First-principles data

We ran rev-vdW-DF2 on the reaction AlH(Cp)* → AlH* + (Cp)* on Al/Ir-terminated IrAl(110) (remark: this method puts whole depositions too far uphill) and found that its ΔE_rxn (species adsorbed separately) is 0.19 eV.

When a Zn atom (bonded to 5 O; 2.44 Å from the defect) at interstitial H (charge +1; as a hydroxyl; nearest metals Zn at 2.4 Å, Zn at 2.5 Å, Zn at 2.5 Å, In at 2.7 Å and Ga at 2.9 Å) in amorphous InGaZnO4 is calculated with LAK on r²SCAN geometries (remark: such values missed their lab check; a learned potential made the glass), the ⁶⁷Zn quadrupole coupling C_Q (eQV_zz/h) is 24.3 MHz.

When MeSO3H adsorbed on amorphous SiO2 with 4.1 OH per nm² (molecularly adsorbed at 0.69 per nm²) is calculated with r²SCAN+rVV10 (remark: this method missed its lab check; distant slab atoms move, so it may depend on the cell's size; one small patch, and a learned potential made the glass; the surface is metastable, as it has a lower form), the E_ad (negative values indicate attraction to the surface) is -1.20 eV.

We ran HSE06 (relaxed in HSE06) on oxygen interstitial (O_i) in a-In-Ga-Zn-O with In:Ga:Zn = 5:1:3 (average over sites) (remark: a learned potential made the glass; not checked against measurements, and a related check on crystals missed; the RPA puts such levels lower in energy) and found that its charge-state transition level (0/2-) under the CBM is 0.76 eV.

We ran binary-encounter-Bethe (BEB) theory on Hartree-Fock orbitals with an ωB97M-V threshold on gaseous AlH2(SiMe3) (name: dihydrido(trimethylsilyl)aluminium) (remark: not checked against measurements) and found that its electron-impact TICS at 10 eV is 0.312 Å², its electron-impact TICS at 12 eV is 0.962 Å², its electron-impact TICS at 15 eV is 2.71 Å², its electron-impact TICS at 20 eV is 6.85 Å², its electron-impact TICS at 30 eV is 12.2 Å² and its electron-impact TICS at 50 eV is 15.9 Å².

When a C atom (bonded to 3 H and B; C-B 1.61 Å; one of 2 alike) of intact adsorbed BMe3 on Ru(0001)-(2×2) with 0.25 ML of O in hcp sites (surface coverage 0.99 nm⁻²) is calculated with PBEsol ΔSCF on r²SCAN+rVV10 geometries (remark: not checked against measurements), the core-level C 1s binding-energy shift (relative to C bonded to 3 H and B in gaseous BMe3, after adding the adsorbate-free surface's work function) is -2.15 eV.

When interstitial oxygen at the coincidence boundary between B20-type CoSi(001) and the N-terminated TiN(111) surface (1 solute per 1.15 nm², 6:15 surface unit cell match, twist angle 0°, TiN strain 1.5% and -2.4%) is calculated with PBEsol (remark: the same calculation in r2SCAN missed its lab check; an idealized interface, with no sites tried inside the TiN; the interface was relaxed in a higher electronic state), the Rice-Wang ΔW_sep per solute, solute retained on the cleaved TiN surface (< 0 embrittling) is 1.57 eV.

When the gas-phase dissociation MoO2Me → MoO2 + CH3 is calculated with PBE0-D3(BJ)//ωB97X-D3(BJ) (remark: not checked against measurements), the 0 K bond dissociation energy is 2.97 eV.

We ran r²SCAN+rVV10 on SiHMe3 adsorbed on bare CoSi2(111), ending in a Si-Co-Si trilayer (molecularly adsorbed at 0.91 per nm²) (remark: not checked against measurements; at best metastable, as a reacted form is lower in r2SCAN+rVV10) and found that its E_ad (negative values indicate attraction to the surface) is -0.53 eV.

When an uncharged 180° domain wall in an NbOI2-type monolayer of NbOI2 (at +4% strain along the metal-oxygen chain axis with the other axis held, started within a pair of chains, two walls per 4 cells) is calculated with PBEsol (remark: not checked against measurements; the wall may be at a saddle, and functionals differ widely), the wall line energy γ_DW (negative values indicate a preference for stripes) is 1.78 meV/Å, the wall width (from the steepest gradient between rows) is 3.1 Å and the peak polar displacement between the walls normalised to that of the uniformly polarised layer is 1.

We ran LAK on ZrNi4Zn intermetallic (space group F-43m, cubic) (after r2SCAN structural relaxation) and found that its ballistic conductance per unit area across the (001) plane is 0.469 ×10¹⁵ S/m², its ballistic conductance per unit area across the (110) plane is 0.486 ×10¹⁵ S/m² and its ballistic conductance per unit area across the (111) plane is 0.491 ×10¹⁵ S/m².

When the gas-phase reaction HN(CH3)2 + cyclo[OSiH2OSiH2OSiH2] → CH3N(CH3)SiH2OSiH2OSiH2OH (second reactant: a molecular model of a siloxane ring of three Si; surface modeled: silica) is calculated with transition-state theory with Eckart tunneling on r²SCAN-D4//ωB97X-D3(BJ) (remark: not checked against measurements), the log₁₀ of the rate coefficient in cm³ molecule⁻¹ s⁻¹ at 100 °C in the high-pressure limit is -25.4, the log₁₀ of the rate coefficient in cm³ molecule⁻¹ s⁻¹ at 200 °C in the high-pressure limit is -23.0, the log₁₀ of the rate coefficient in cm³ molecule⁻¹ s⁻¹ at 300 °C in the high-pressure limit is -21.5 and the log₁₀ of the rate coefficient in cm³ molecule⁻¹ s⁻¹ at 400 °C in the high-pressure limit is -20.3.

We ran harmonic transition-state theory on rev-vdW-DF2 on CH3OH(a) → CH3(a) + OH(a) at the Si-terminated NbSi2(10-12) surface (remark: this method missed its lab check on barriers; a structure isn't fully relaxed; a lower path, on which other bonds change too, may exist) and found that its log10 of the forward rate constant in s⁻¹ at 200 °C is 5.3, its log10 of the forward rate constant in s⁻¹ at 300 °C is 6.8, its log10 of the forward rate constant in s⁻¹ at 400 °C is 7.9, its log10 of the backward rate constant in site⁻¹ s⁻¹ at 300 °C and unit coverages is -9.7 and its log10 γ at 300 °C, γ = reaction probability per gas-surface collision is -4.5.

When NiBi2 (space group C2/m) (r2SCAN structure, axes b < c < a) is calculated with HSE06, the mean Fermi velocity v_F is 7.58 ×10⁵ m/s.

We ran RPBE on rescaled r²SCAN geometries on Ar trapped at a vacancy of Ni in NiAl intermetallic (space group Pm-3m, cubic) (remark: not checked against measurements; the small cell strains the interstitial, raising its energy) and found that its log₁₀(N_vac/N_host) for a trapped Ar fraction of 0.5 at T = 100 °C is -55.8, its log₁₀(N_vac/N_host) for a trapped Ar fraction of 0.5 at T = 400 °C is -30.8 and its log₁₀(N_vac/N_host) for a trapped Ar fraction of 0.5 at T = 800 °C is -19.2.

We ran PBEsol on layered hexagonal (held flat) Al0.75Sc0.25N with Ca on 12.5% of the cation sites and compensating vacancies on 4.17% of the N sites (stress-free, one quasi-random Al30Sc12Ca6N46 cell) (remark: not checked against measurements; an electronic state is unsure) and found that its cell length a is 3.490 Å and its unit-cell edge c is 4.314 Å.

We ran r²SCAN+rVV10//rev-vdW-DF2 on the H-transfer step from adsorbed CH3C(CH2)O to the Cu(111) surface, CH3C(CH2)O* → CH3C(CH)O* + H* (remark: not checked against measurements) and found that its ΔE_rxn (species adsorbed separately) is 0.33 eV.

When gaseous CuCl(CNMe) (name: chloro(methyl isocyanide)copper) is calculated with B2GP-PLYP-D3(BJ)//ωB97X-D3(BJ) (remark: not checked against measurements; the double hybrid and the other functionals disagree; an electronic state is unsure), the vertical ionization potential is 9.89 eV and the first adiabatic ionization energy is 9.91 eV.

When Ta(CH3)2Cl2(a) → Ta(CH3)Cl2(a) + CH3(a) at the Al-terminated Al3Ta(110) surface is calculated with optB88-vdW//rev-vdW-DF2 (remark: the same calculation in rev-vdW-DF2 missed its lab check), the activation energy from the adsorbed reactant is 0.53 eV.

When the gas-phase reaction ZrI(NMe2)3 → ZrI(NMe2)2 + NMe2 is calculated with ωB97M-V//PBE0-D3(BJ) (remark: not checked against measurements), the DH_298 (bond dissociation enthalpy) is 382.1 kJ mol⁻¹, the ΔG (298 K, 1 bar) is 322 kJ mol⁻¹, the ΔG (500 K, 1 bar) is 280 kJ mol⁻¹ and the ΔG (700 K, 1 bar) is 239 kJ mol⁻¹.

We ran r²SCAN+rVV10 on (0001)-oriented wurtzite Al0.75Sc0.25N between short-circuited nitrogen-terminated ZrN(111) electrodes (8 cation planes across the film, ordered cation sublattice with zigzag chains of the minority species, film's in-plane lattice imposed on NaCl-type ZrN, no domain walls) (remark: the same calculation in HSE06 missed its lab check; an electrode reconstructed; an interface reacted) and found that its φ_Bn at the interface where P points from the electrode into the film is 2.94 eV, its conduction-band offset from the electrode Fermi level (P toward the interface) is 2.37 eV, its Schottky barrier for holes Φ_Bp (P away from the contact) is 0.97 eV and its hole barrier height for polarization directed toward the interface is 1.54 eV.

When an O atom (neighbours Zn at 1.96 Å (which has 4 O), In at 2.09 Å (6 O), In at 2.10 Å (6 O)) in amorphous mixed oxide of indium, gallium and zinc in the atomic proportions 2:1:1 (quenched sample no. 2, free of defects, convolved with a 1 eV broadening function, energies calibrated on the observed peak of ZnO) is calculated with LAK with a full core hole on r²SCAN geometries (remark: not checked against measurements; a learned potential made the glass), the cross section at the 1st of 3 maxima in the O K-edge NEXAFS spectrum is 0.99 Mb, the O K-edge XANES peak height (absolute cross section, 2nd of 3 peaks) is 0.95 Mb and the O K-edge absorption cross section at the 3rd of 3 peaks is 0.35 Mb.

We ran rev-vdW-DF2 on the Ge-vacancy defect in suspended monolayer GeSe with the puckered, black-phosphorus-like structure (remark: a carrier spreads over the cell; one charge is never the lowest in HSE06 (negative U); such values missed their lab check) and found that its charge-state transition level (0/-) referenced to the VBM is 0.20 eV, its charge-state transition level (0/-) under the CBM is 0.99 eV and its vacuum-referenced (0/-1) charge transition level is -4.51 eV.

We ran scalar-relativistic Hartree-Fock on an isolated pair of neutral Si and Ba atoms (lowest electronic state found, relative to the separate atoms) (remark: not checked against measurements) and found that its pair potential V(r) at r = 0.25 Å is 8194.6 eV, its pair potential V(r) at r = 0.3 Å is 5462.9 eV, its pair potential V(r) at r = 0.35 Å is 3732.5 eV, its pair potential V(r) at r = 0.4 Å is 2615.5 eV, its pair potential V(r) at r = 0.45 Å is 1898.2 eV and its pair potential V(r) at r = 0.5 Å is 1424.0 eV.